Calculated properties

Q: What does rigid-ion Morse (force field) give for Sr2TiSnO6 in Fm-3m (remark: doubtful: the cell and its end members may not have kept one structure)?
A: The ΔE_mix vs. Pm-3m SrTiO3 and Pm-3m SrSnO3 is -2.790 meV per atom.

Task: estimate the r2SCAN+SOC result for the (110) facet of TaTcIrAl in F-43m (10.9 Å film).
Answer: density of electronic states g(E) within roughly 0.2 eV on either side of the Fermi level 0.440 states/eV per atom

Task: estimate the DFT-PBEsol result for W2Ru2CuNi3 in Fmmm.
Answer: formation energy 0.0 eV atom⁻¹

Task: estimate the hybrid DFT (HSE06) result for the (100) surface of Ca2Hf3O8 in C2/m (10.5 Å film).
Answer: CBM depth below vacuum 0.6 eV

Task: estimate the DFT-PBEsol result for a nickel-for-copper substitution in wurtz-stannite MgCu2SiSe4 (1 in 8).
Answer: net spin magnetisation per cell 1 μB and largest local spin magnetic moment μ_spin 0.647 μB

Q: What does DFT (r2SCAN) give for an arsenic-for-germanium substitution (site 8 of 12) in ordered Sn0.125Ge0.75Si0.125 in P3m1 (1 in 36)?
A: The unit-cell edge length a is 4.074 Å, the lattice constant c is 26.71 Å, the ⟨d⟩ from the doped site to its 4 NNs is 2.584 Å and the volumetric strain based on volume per atom is 0.492 %.

Experiment gives HFeSO5 (Pnma) an ordered moment of 4.55 μB (for Fe, 4.2 K, neutron powder diffraction).
Task: estimate the DFT (r2SCAN) result for tavorite-type HFeSO5 (remark: not the ground state).
Answer: largest local spin magnetic moment μ_spin 4.127 μB

Task: estimate the DFT-PBEsol result for the (010) surface of RhPt2Ge4 in C2/m (6.7 Å film).
Answer: density of electronic states g(E) within roughly 0.2 eV on either side of the Fermi level 0.458 states/eV per atom

Q: What does hybrid DFT (HSE06) give for the (10-10) facet of Pd4Cu3Ga2 in P-3m1 (7.2 Å film)?
A: The E_vac − EF is 4.4 eV.

Q: What does DFT-PBEsol give for a neutral selenium self-interstitial in Rb2SeF4Br2 in I4/mmm (36-atom cell, from the pure elements)?
A: The formation enthalpy is 1.2 eV.

Measurements on bulk GeO2 (rutile, P42/mnm) find a band gap of 4.6 eV.
Q: What does DFT (r2SCAN) give for the (100) facet of germanium oxide in Pnma (7.2 Å film)?
A: The calculated minimum direct band gap is 2.921 eV.

Task: estimate the OFR2 result for Zr3Ir4 in R-3.
Answer: density of electronic states g(E) within roughly 0.4 eV on either side of the Fermi level 0.596 states/eV per atom

Task: estimate the DFT (LDA) result for κ-Co3AlC.
Answer: density of electronic states g(E) within roughly 0.4 eV on either side of the Fermi level 0.722 states/eV per atom

Task: estimate the DFT (LDA) result for RuNi3Si8 in Fmmm.
Answer: density of electronic states g(E) within roughly 0.4 eV on either side of the Fermi level 0.231 states/eV per atom

Q: What does r2SCAN+SOC give for a mercury-for-zinc substitution in CaMgZn2Al2 in P-3m1 (1 in 12)?
A: The density of electronic states g(E) within roughly 0.4 eV on either side of the Fermi level is 0.344 states/eV per atom.

Q: What does rev-vdW-DF2 give for an ultrathin sheet of Hf2NbTe2 in I4/mmm (1 layer) (remark: doubtful)?
A: The energy of cleavage is 0.5 J/m^2.